[DFT (r2SCAN)] Ni₆AlGe (P4/mmm): net magnetic moment μ = 0.16 Bohr magnetons per atom
[DFT (r2SCAN)] Ca4PI5 (C2/m): net magnetic moment μ = 0.00 Bohr magnetons per atom
[DFT (r2SCAN)] HfTiO4 (P2/c): net magnetic moment μ = 0.00 Bohr magnetons per atom
[r2SCAN+rVV10] CdInSbTe (R3m): net magnetic moment μ = 0.00 Bohr magnetons per atom
[r2SCAN+rVV10] RbAg2Br3 (Cmcm): net magnetic moment μ = 0.00 Bohr magnetons per atom
[r2SCAN+U] Bi₂CuFeO₆ (R3): net magnetic moment μ = 0.30 Bohr magnetons per atom
[DFT (r2SCAN)] ErVO₄ (I4₁/amd) (remark: 4f moments left out): net magnetic moment μ = 0.00 Bohr magnetons per atom
[DFT (r2SCAN)] Mn₃FeCo₄ (P4/mmm): net magnetic moment μ = 2.14 Bohr magnetons per atom
[r2SCAN+rVV10] InGaAsP (Cc): net magnetic moment μ = 0.00 Bohr magnetons per atom
[r2SCAN+rVV10] Hg₂CdTeS₂ (Cmc2₁): net magnetic moment μ = 0.00 Bohr magnetons per atom
[DFT (r2SCAN)] ZrNiZn₄ (Pmma): net magnetic moment μ = 0.00 Bohr magnetons per atom
[DFT (r2SCAN)] FeCoB (Ima2): net magnetic moment μ = 1.24 Bohr magnetons per atom
[r2SCAN+U] La₄CoO₈ (Cmmm) (remark: the magnetic order is undecided): net magnetic moment μ = 0.08 Bohr magnetons per atom
[DFT (r2SCAN)] Kurrol's salt (NaPO₃) (P2₁/c): net magnetic moment μ = 0.00 Bohr magnetons per atom
[r2SCAN+rVV10] Mg3HgTe4 (P-43m): net magnetic moment μ = 0.00 Bohr magnetons per atom
[DFT (r2SCAN)] BaRh5As3 (Cmcm): net magnetic moment μ = 0.00 Bohr magnetons per atom
[r2SCAN+rVV10] SrCa2P2 (P-3m1): net magnetic moment μ = 0.00 Bohr magnetons per atom
[r2SCAN+rVV10] double perovskite Ba₂InNbO₆: net magnetic moment μ = 0.00 Bohr magnetons per atom
[DFT (r2SCAN)] V₄SiTe₄S₄ (F4̄3m) (remark: the magnetic order is undecided): net magnetic moment μ = 0.00 Bohr magnetons per atom
[hybrid DFT (HSE06)] Ca3AlAs3 (Pnma): net magnetic moment μ = 0.00 Bohr magnetons per atom
[r2SCAN+rVV10] Li2HgSnSe4 (I-42m): net magnetic moment μ = 0.00 Bohr magnetons per atom
[DFT (r2SCAN)] Mn₄As₃ (C2/m) (remark: the magnetic order is undecided): net magnetic moment μ = 0.60 Bohr magnetons per atom
[DFT (r2SCAN)] ZrRh₆Ge₃P (P6̄m2): net magnetic moment μ = 0.00 Bohr magnetons per atom
[r2SCAN+U] A-site-ordered perovskite LaMn₃Cr₄O₁₂: net magnetic moment μ = 0.00 Bohr magnetons per atom
[hybrid DFT (HSE06)] Cs₂Al₂O(PO₄)₂ (P1̄): net magnetic moment μ = 0.00 Bohr magnetons per atom
[DFT (r2SCAN)] Mn₃Se₂S₄ (P2₁/c): net magnetic moment μ = 0.00 Bohr magnetons per atom
[DFT (PBEsol)] Y6Ga2N (Fm-3m): net magnetic moment μ = 0.00 Bohr magnetons per atom
[r2SCAN+U] beta′-MoO₃: net magnetic moment μ = 0.00 Bohr magnetons per atom
[DFT (r2SCAN)] WMo₃ (Fm3̄m): net magnetic moment μ = 0.00 Bohr magnetons per atom
[DFT (r2SCAN)] Ca₂Pd₄Ge₃ (Cmce): net magnetic moment μ = 0.00 Bohr magnetons per atom
[DFT (r2SCAN)] Mg2Ge3O8 (P63mc): net magnetic moment μ = 0.00 Bohr magnetons per atom
[DFT (r2SCAN)] La₃Ni₂O₇ (Cmcm): net magnetic moment μ = 0.00 Bohr magnetons per atom